Q: What does transition-state theory on RPBE//r2SCAN+rVV10 give for the reaction GeH3SiH3(g) + H* → SiH3* + GeH4(g) (exchange with a surface group; the molecule's Si atom gives one of its own H atoms to the leaving group, and takes the surface's) at a surface Si atom on H-terminated Si(111) (1.15 nm² supercell) (remark: not checked against measurements)?
A: The log10 of the barrier-crossing rate in s⁻¹ per vacant site from the gas phase at 400 °C and 1 Torr is -13.2, the log10 of the barrier-crossing rate in s⁻¹ per vacant site from the gas phase at 600 °C and 1 Torr is -9.6, the log10 of the barrier-crossing rate in s⁻¹ per vacant site from the gas phase at 800 °C and 1 Torr is -7.3 and the log10 of the barrier-crossing rate in s⁻¹ per vacant site from the gas phase at 1000 °C and 1 Torr is -5.6.

Task: estimate the transition-state theory on RPBE//r2SCAN+rVV10 result for the etch step (*O)3Si(NH2) + HCl(g) → (*O)2SiCl(NH2) + *OH (HCl breaking the Si-O back bond) on α-cristobalite SiO2(101) with 4.9 × 10¹⁴ NH2 cm⁻² (1.63 nm² surface cell) (remark: r2SCAN+rVV10 missed its lab check on barriers; a higher saddle may lie on the way; the surface is metastable, as it has a lower form).
Answer: log₁₀ of the barrier-crossing rate (s⁻¹ per free site) from the gas phase at 25 °C and 1 Torr -26.8, log₁₀ of the barrier-crossing rate (s⁻¹ per free site) from the gas phase at 250 °C and 1 Torr -14.4 and log₁₀ of the barrier-crossing rate (s⁻¹ per free site) from the gas phase at 600 °C and 1 Torr -7.8

Task: estimate the transition-state theory on HSE06-D3(BJ)//r2SCAN+rVV10 result for the ligand transfer F* + SiHCl(CH3)2 → H* + SiFCl(CH3)2, which hands H to a top Al atom (originally bonded to 6 F) on α-AlF3(01-12) at its sixfold site (1.92 nm² cell) (remark: r2SCAN+rVV10 missed its lab check on barriers; a higher saddle may lie on the way; a lower path may exist; the barrier may be largely the molecule's release from another site; the products lie above the transition state).
Answer: log10 r (r in s⁻¹ per free site) from the gas phase at 1 Torr, 150 °C -1.1, log10 r (r in s⁻¹ per free site) from the gas phase at 1 Torr, 250 °C -1.0, log10 r (r in s⁻¹ per free site) from the gas phase at 1 Torr, 350 °C -0.9, log10 k_ads→TS (s⁻¹) at 150 °C, adsorbed state as reactant -0.4, log10 k_ads→TS (s⁻¹) at 250 °C, adsorbed state as reactant 1.9 and log10 k_ads→TS (s⁻¹) at 350 °C, adsorbed state as reactant 3.4

Q: What does transition-state theory on rev-vdW-DF2//r2SCAN+rVV10 give for the reaction O-H* + TiCl4 → O-TiCl3* + HCl (first ligand exchange) on hydroxylated MgO(111) with 13.1 bridging OH groups nm⁻² (0.91 nm² surface cell) (remark: r2SCAN+rVV10 missed its lab check on barriers; a lower path may exist; the path was followed in a higher electronic state; the saddle may be that of another motion)?
A: The log10 r (r in s⁻¹ per free site), from the gas phase at 1 Torr and 200 °C is 4.0, the log10 r (r in s⁻¹ per free site), from the gas phase at 1 Torr and 300 °C is 3.6, the log10 r (r in s⁻¹ per free site), from the gas phase at 1 Torr and 400 °C is 3.3, the log10 of the rate constant in s⁻¹ from an intermediate at 100 °C is 8.2, the log10 of the rate constant in s⁻¹ from an intermediate at 200 °C is 9.0 and the log10 of the rate constant in s⁻¹ from an intermediate at 300 °C is 9.6.

Q: What does transition-state theory on r2SCAN+rVV10 give for the reaction PH3(g) → PH2* + H* (dissociative adsorption) at the two atoms of one dimer (bare C and bare C) on otherwise H-covered diamond(001)-2×1 (1.01 nm² surface cell) (remark: this method missed its lab check on barriers; a lower path may exist)?
A: The log10 r (r in s⁻¹ per free site), from the gas phase at 1 Torr and 700 °C is 3.6, the log10 r (r in s⁻¹ per free site), from the gas phase at 1 Torr and 900 °C is 3.7 and the log10 r (r in s⁻¹ per free site), from the gas phase at 1 Torr and 1100 °C is 3.8.

Q: What does transition-state theory on rev-vdW-DF2//r2SCAN+rVV10 give for the reaction SiH4(g) → SiH3* + H* (dissociative adsorption; SiH3 goes to the As atom and H to the Ga atom) at two top atoms that face each other across a trough (bare Ga and bare As) on bare GaAs(110) surface (1.35 nm² surface cell) (remark: r2SCAN+rVV10 missed its lab check on barriers)?
A: The log10 r (r in s⁻¹ per free site), from the gas phase at 1 Torr and 400 °C is -1.1, the log10 r (r in s⁻¹ per free site), from the gas phase at 1 Torr and 550 °C is -0.5, the log10 r (r in s⁻¹ per free site), from the gas phase at 1 Torr and 700 °C is -0.1, the log10 k_ads→TS (k in s⁻¹) at 400 °C is 6.4 and the log10 k_ads→TS (k in s⁻¹) at 550 °C is 7.2.

Q: What does transition-state theory on HSE06-D3(BJ)//r2SCAN+rVV10 give for the etch step CCl4(g) → CCl3 (on 2 Ga) + Cl (on 1 Ga), where the CCl3 is held only through its Cl, with no bond from its C to the surface (CCl4 breaking its C-Cl bond) on unpassivated GaN(10-10) surface (0.99 nm² surface cell) (remark: not checked against measurements; a structure isn't fully relaxed; the path was followed in a higher electronic state)?
A: The log₁₀ of the barrier-crossing rate (s⁻¹ per free site) from the gas phase at 250 °C and 1 Torr is 2.8, the log₁₀ of the barrier-crossing rate (s⁻¹ per free site) from the gas phase at 600 °C and 1 Torr is 2.6, the log10 of the elementary-step rate constant in s⁻¹ from the adsorbed state at T = 25 °C is 1.0, the log10 of the elementary-step rate constant in s⁻¹ from the adsorbed state at T = 250 °C is 6.1 and the log10 of the elementary-step rate constant in s⁻¹ from the adsorbed state at T = 600 °C is 8.8.

Task: estimate the transition-state theory on ωB97M-V//r2SCAN+rVV10 result for the ligand transfer F* + SOCl2 → Cl* + SOFCl, which hands Cl to a top La atom (originally bonded to 9 F) on (0001) facet of LaF3 (1.33 nm² surface cell) (remark: r2SCAN+rVV10 missed its lab check on barriers; a lower path may exist).
Answer: log10 r (r in s⁻¹ per free site) from the gas phase at 1 Torr, 150 °C -10.9, log10 r (r in s⁻¹ per free site) from the gas phase at 1 Torr, 250 °C -8.6, log10 r (r in s⁻¹ per free site) from the gas phase at 1 Torr, 350 °C -7.0, log10 k_ads→TS (s⁻¹) at 150 °C, adsorbed state as reactant -7.6, log10 k_ads→TS (s⁻¹) at 250 °C, adsorbed state as reactant -3.7 and log10 k_ads→TS (s⁻¹) at 350 °C, adsorbed state as reactant -1.0

Task: estimate the transition-state theory on r2SCAN+rVV10 result for the reaction O-InEt2* + H2O → O-InEt(OH)* + C2H6 (co-reactant's ligand exchange; following O-H* + InEt3 → O-InEt2* + C2H6; the grafted In is bonded to one O and one OH of the surface) on hydroxylated rutile-SnO2(110) carrying 4.7 terminal OH nm⁻² and 4.7 bridging OH nm⁻² (1.29 nm² surface cell) (remark: this method missed its lab check on barriers; a higher saddle may lie on the way; sensitive to the slab's thickness).
Answer: log10 r (r in s⁻¹ per free site), from the gas phase at 1 Torr and 100 °C 1.0, log10 r (r in s⁻¹ per free site), from the gas phase at 1 Torr and 200 °C 1.2, log10 r (r in s⁻¹ per free site), from the gas phase at 1 Torr and 300 °C 1.4, log10 r (r in s⁻¹ per free site), from the gas phase at 1 Torr and 400 °C 1.5, log10 k_ads→TS (k in s⁻¹) at 100 °C 2.3 and log10 k_ads→TS (k in s⁻¹) at 200 °C 4.6

Task: estimate the transition-state theory on HSE06-D3(BJ)//r2SCAN+rVV10 with a ωB97M-V cluster correction result for the etch step (*Ge)(*GeH)2GeI + HI(g) → (*GeH)2GeI2 + *GeH (HI breaking the Ge-Ge back bond) on Ge(110), with one H on each top Ge atom (1.36 nm² cell) (remark: r2SCAN+rVV10 missed its lab check on barriers; other bonds change too).
Answer: log₁₀ of the barrier-crossing rate (s⁻¹ per free site) from the gas phase at 25 °C and 1 Torr -30.2, log₁₀ of the barrier-crossing rate (s⁻¹ per free site) from the gas phase at 250 °C and 1 Torr -15.8, log₁₀ of the barrier-crossing rate (s⁻¹ per free site) from the gas phase at 600 °C and 1 Torr -8.0, log10 of the elementary-step rate constant in s⁻¹ from the adsorbed state at T = 25 °C -24.4, log10 of the elementary-step rate constant in s⁻¹ from the adsorbed state at T = 250 °C -8.6 and log10 of the elementary-step rate constant in s⁻¹ from the adsorbed state at T = 600 °C -0.2

Q: What does transition-state theory on HSE06-D3(BJ)//r2SCAN+rVV10 give for the etch step (*Ge)2(*GeH)Si(OH) + HF(g) → (*Ge)(*GeH)SiF(OH) + *GeH (HF breaking the Si-Ge back bond) on Si0.5Ge0.5(100), with OH on each dimer's Si and H on its Ge, on alternate sides of the row (at the Si that starts bonded to O at 1.66, Ge at 2.38, Ge at 2.39 and Ge at 2.46 Å, whose 2.38 Å bond breaks, 1.22 nm² cell) (remark: r2SCAN+rVV10 missed its lab check on barriers; one random arrangement of the alloy)?
A: The log₁₀ of the barrier-crossing rate (s⁻¹ per free site) from the gas phase at 25 °C and 1 Torr is -17.7, the log₁₀ of the barrier-crossing rate (s⁻¹ per free site) from the gas phase at 250 °C and 1 Torr is -9.0, the log₁₀ of the barrier-crossing rate (s⁻¹ per free site) from the gas phase at 600 °C and 1 Torr is -4.2, the log10 of the elementary-step rate constant in s⁻¹ from the adsorbed state at T = 25 °C is -17.3, the log10 of the elementary-step rate constant in s⁻¹ from the adsorbed state at T = 250 °C is -4.3 and the log10 of the elementary-step rate constant in s⁻¹ from the adsorbed state at T = 600 °C is 2.6.

Q: What does transition-state theory on rev-vdW-DF2//r2SCAN+rVV10 give for the etch step CCl4(g) → CCl3 (near the surface, with no covalent bond to it) + Cl (on 1 In) (CCl4 breaking its C-Cl bond) on bare (110) facet of InP (1.47 nm² surface cell) (remark: not checked against measurements)?
A: The log10 r (r in s⁻¹ per free site) from the gas phase at 1 Torr, 25 °C is -0.3, the log10 r (r in s⁻¹ per free site) from the gas phase at 1 Torr, 250 °C is 0.9, the log10 r (r in s⁻¹ per free site) from the gas phase at 1 Torr, 600 °C is 1.8, the log10 k_ads→TS (s⁻¹) at 25 °C, adsorbed state as reactant is 4.6, the log10 k_ads→TS (s⁻¹) at 250 °C, adsorbed state as reactant is 8.3 and the log10 k_ads→TS (s⁻¹) at 600 °C, adsorbed state as reactant is 10.3.

Q: What does transition-state theory on r2SCAN+rVV10 give for the reaction O-TaCl4* + H2O → O-TaCl3(OH)* + HCl (co-reactant's ligand exchange; following O-H* + TaCl5 → O-TaCl4* + HCl; the grafted Ta is bonded to one O of the surface; one surface proton has also moved) on OH-functionalized amorphous Ta2O5 (4.7 groups/nm²) (1.27 nm² supercell) (remark: this method missed its lab check on barriers; one patch of a glass that a learned potential made; the barrier may be largely the molecule's release from another site; the products lie above the transition state; the reference surface relaxed to a lower form)?
A: The log10 of the barrier-crossing rate in s⁻¹ per vacant site from the gas phase at 200 °C and 1 Torr is 1.9, the log10 of the barrier-crossing rate in s⁻¹ per vacant site from the gas phase at 300 °C and 1 Torr is 1.9, the log10 of the barrier-crossing rate in s⁻¹ per vacant site from the gas phase at 400 °C and 1 Torr is 1.9, the log10 surface reaction rate constant (s⁻¹, from the adsorbed state, 100 °C) is 0.0, the log10 surface reaction rate constant (s⁻¹, from the adsorbed state, 200 °C) is 2.5 and the log10 surface reaction rate constant (s⁻¹, from the adsorbed state, 300 °C) is 4.2.

Task: estimate the transition-state theory on rev-vdW-DF2//r2SCAN+rVV10 result for the etch step (*N)2(*NH)SiCl + H2O(g) → (*N)(*NH)SiCl(OH) + *NH (H2O breaking the Si-N back bond (to *N)) on β-Si3N4(0001) with 6.0 × 10¹⁴ Cl/cm² and 6.0 × 10¹⁴ NH/cm² (1.50 nm² surface cell) (remark: r2SCAN+rVV10 missed its lab check on barriers).
Answer: log₁₀ of the barrier-crossing rate (s⁻¹ per free site) from the gas phase at 25 °C and 1 Torr -31.7, log₁₀ of the barrier-crossing rate (s⁻¹ per free site) from the gas phase at 250 °C and 1 Torr -17.3, log₁₀ of the barrier-crossing rate (s⁻¹ per free site) from the gas phase at 600 °C and 1 Torr -9.6 and log10 of the elementary-step rate constant in s⁻¹ from the adsorbed state at T = 25 °C -25.7

Task: estimate the transition-state theory on HSE06-D3(BJ)//r2SCAN+rVV10 result for the reaction O-AlMe(OiPr)* + N2O → O-Al(OMe)(OiPr)* + N2 (oxidant's insertion; following O-H* + AlMe2(OiPr) → O-AlMe(OiPr)* + CH4; the grafted Al is bonded to one O and one OH of the surface) on hydroxylated α-Al2O3(0001), with 15.3 bridging OH per nm² (1.37 nm² cell) (remark: not checked against measurements).
Answer: log10 of the barrier-crossing rate in s⁻¹ per vacant site from the gas phase at 100 °C and 1 Torr -17.6, log10 of the barrier-crossing rate in s⁻¹ per vacant site from the gas phase at 200 °C and 1 Torr -13.4, log10 of the barrier-crossing rate in s⁻¹ per vacant site from the gas phase at 300 °C and 1 Torr -10.6, log10 of the barrier-crossing rate in s⁻¹ per vacant site from the gas phase at 400 °C and 1 Torr -8.6, log10 surface reaction rate constant (s⁻¹, from the adsorbed state, 100 °C) -12.8 and log10 surface reaction rate constant (s⁻¹, from the adsorbed state, 200 °C) -7.7

Q: What does transition-state theory on HSE06-D3(BJ)//r2SCAN+rVV10 give for the etch step CH3F(g) → CH3 (on 1 Sb) + F (on 1 Ga) (CH3F breaking its C-F bond) on bare GaSb(110) (1.58 nm² cell) (remark: not checked against measurements)?
A: The log₁₀ of the barrier-crossing rate (s⁻¹ per free site) from the gas phase at 25 °C and 1 Torr is -4.8, the log₁₀ of the barrier-crossing rate (s⁻¹ per free site) from the gas phase at 250 °C and 1 Torr is -2.0, the log₁₀ of the barrier-crossing rate (s⁻¹ per free site) from the gas phase at 600 °C and 1 Torr is -0.2, the log10 of the elementary-step rate constant in s⁻¹ from the adsorbed state at T = 25 °C is -0.6, the log10 of the elementary-step rate constant in s⁻¹ from the adsorbed state at T = 250 °C is 4.4 and the log10 of the elementary-step rate constant in s⁻¹ from the adsorbed state at T = 600 °C is 7.1.

Task: estimate the transition-state theory on RPBE//r2SCAN+rVV10 result for the ligand transfer F* + SiF3Cl → Cl* + SiF4, which hands Cl to a top Ga atom (originally bonded to 3 F and 2 O) on fluorinated β-Ga2O3(010) with 11.6 F/nm² (1.37 nm² surface cell) (remark: r2SCAN+rVV10 missed its lab check on barriers; the barrier may be largely the molecule's release from another site; the surface is metastable, as it has a lower form).
Answer: log10 r (r in s⁻¹ per free site) from the gas phase at 1 Torr, 150 °C -12.3, log10 r (r in s⁻¹ per free site) from the gas phase at 1 Torr, 250 °C -10.0 and log10 r (r in s⁻¹ per free site) from the gas phase at 1 Torr, 350 °C -8.4

Task: estimate the transition-state theory on r2SCAN+rVV10 result for the etch step *Zn + *SH + HCl(g) → *Zn-Cl + H2S(g) (HCl turning SH into H2S) on zinc-blende ZnS(110) with one H2S per top-layer Zn, one third dissociated into SH and H (1.22 nm² surface cell) (remark: not checked against measurements; the reference surface relaxed to a lower form).
Answer: log10 r (r in s⁻¹ per free site) from the gas phase at 1 Torr, 25 °C 0.7, log10 r (r in s⁻¹ per free site) from the gas phase at 1 Torr, 250 °C 1.3, log10 r (r in s⁻¹ per free site) from the gas phase at 1 Torr, 600 °C 1.7, log10 k_ads→TS (s⁻¹) at 25 °C, adsorbed state as reactant 4.4, log10 k_ads→TS (s⁻¹) at 250 °C, adsorbed state as reactant 7.6 and log10 k_ads→TS (s⁻¹) at 600 °C, adsorbed state as reactant 9.2

Q: What does transition-state theory on HSE06-D3(BJ)//r2SCAN+rVV10 give for the ligand transfer F* + HCl → Cl* + HF, which hands Cl to a top Hf atom (originally bonded to 6 F) on amorphous HfOF2 (1.39 nm² surface cell) (remark: r2SCAN+rVV10 missed its lab check on barriers; one site of one small amorphous model; the barrier may be largely the molecule's release from another site; the products lie above the transition state)?
A: The log10 r (r in s⁻¹ per free site) from the gas phase at 1 Torr, 150 °C is 0.6, the log10 r (r in s⁻¹ per free site) from the gas phase at 1 Torr, 250 °C is 0.9, the log10 r (r in s⁻¹ per free site) from the gas phase at 1 Torr, 350 °C is 1.2, the log10 k_ads→TS (s⁻¹) at 150 °C, adsorbed state as reactant is 5.0, the log10 k_ads→TS (s⁻¹) at 250 °C, adsorbed state as reactant is 6.5 and the log10 k_ads→TS (s⁻¹) at 350 °C, adsorbed state as reactant is 7.5.

Task: estimate the transition-state theory on r2SCAN+rVV10 result for the etch step SF6(g) → F (on 2 Ta) + 4 F (each on 3 Ta) + SF (on 4 Ta) (SF6 breaking its S-F bond) on pristine Ta(110) surface (1.23 nm² surface cell) (remark: not checked against measurements).
Answer: log10 r (r in s⁻¹ per free site) from the gas phase at 1 Torr, 250 °C 4.4 and log10 r (r in s⁻¹ per free site) from the gas phase at 1 Torr, 600 °C 4.2

Q: What does transition-state theory on rev-vdW-DF2//r2SCAN+rVV10 give for the ligand transfer F* + HCl → Cl* + HF, which hands Cl to the added Ga atom (originally bonded to 6 F) on GaF3(01-12) with an extra GaF3 formula unit (2.01 nm² surface cell) (remark: r2SCAN+rVV10 missed its lab check on barriers; a barrierless path may exist; a surface atom is also pulled from its site; the saddle may be that of another motion)?
A: The log10 r (r in s⁻¹ per free site) from the gas phase at 1 Torr, 150 °C is 1.1, the log10 r (r in s⁻¹ per free site) from the gas phase at 1 Torr, 250 °C is 1.4, the log10 r (r in s⁻¹ per free site) from the gas phase at 1 Torr, 350 °C is 1.6, the log10 k_ads→TS (s⁻¹) at 150 °C, adsorbed state as reactant is 8.3, the log10 k_ads→TS (s⁻¹) at 250 °C, adsorbed state as reactant is 9.0 and the log10 k_ads→TS (s⁻¹) at 350 °C, adsorbed state as reactant is 9.4.

Task: estimate the transition-state theory on HSE06-D3(BJ)//r2SCAN+rVV10 result for the reaction OH* + phenol → OPh* + H2O (surface group's replacement) on hydroxylated anatase TiO2(001) (4.7 terminal OH nm⁻²) (1.28 nm² surface cell) (remark: not checked against measurements).
Answer: log10 r (r in s⁻¹ per free site), from the gas phase at 1 Torr and 200 °C 2.7, log10 r (r in s⁻¹ per free site), from the gas phase at 1 Torr and 300 °C 2.3, log10 r (r in s⁻¹ per free site), from the gas phase at 1 Torr and 400 °C 2.0, log10 k_ads→TS (k in s⁻¹) at 100 °C 3.0, log10 k_ads→TS (k in s⁻¹) at 200 °C 5.0 and log10 k_ads→TS (k in s⁻¹) at 300 °C 6.3